Computed values

Compound; Case; Functional; Remark; Change in the anion's energy on relaxing from the neutral's geometry [eV]
gaseous Ru(CNMe); name: (methyl isocyanide)ruthenium; ωB97M-V//ωB97X-D3(BJ); spin-contaminated; -0.36
gaseous LaOF; name: fluorooxolanthanum; ωB97M-V//ωB97X-D3(BJ); the ion may have a lower form; 0.05
gaseous Mo(CO)2(NO); name: dicarbonyl(nitrosyl)molybdenum; ωB97M-V//ωB97X-D3(BJ); "spin-contaminated; lacks the spin-orbit correction"; -0.29
gaseous ZrCp; name: (cyclopentadienyl)zirconium; ωB97M-V//ωB97X-D3(BJ); "a ground state's spin is unsure; spin-contaminated"; -0.03
gaseous NbMe; name: methylniobium; ωB97M-V//ωB97X-D3(BJ); a ground state's spin is unsure; 0.00
gaseous MoCl4(OtBu); name: (tert-butoxo)tetrachloromolybdenum; ωB97M-V//ωB97X-D3(BJ); spin-contaminated; -0.93
gaseous CoMe; name: methylcobalt; ωB97M-V//ωB97X-D3(BJ); a ground state's spin is unsure; -0.03
gaseous AsFBr; name: bromofluoroarsenic; ωB97M-V//ωB97X-D3(BJ); a ground state's spin is unsure; -0.20
gaseous SnH(NMe2)2; name: bis(dimethylamido)hydridotin; ωB97M-V//ωB97X-D3(BJ); -; -0.64
gaseous Ru(PH3); name: (phosphine)ruthenium; ωB97M-V//ωB97X-D3(BJ); "a species has a lower, rearranged form; a ground state's spin is unsure; spin-contaminated"; -0.03
gaseous MnS; name: manganese monosulfide; ωB97M-V//ωB97X-D3(BJ); a ground state's spin is unsure; -0.14
gaseous CrO3; name: chromium trioxide; ωB97M-V//ωB97X-D3(BJ); -; -0.27